[DFT (PBEsol)] ordered Hf0.5Zr0.5O2 (No. 7): electron band mass = 1.87 mₑ
[DFT-LDA] AlLa2O6Sc (No. 148) (remark: doubtful): electron band mass = 2.30 mₑ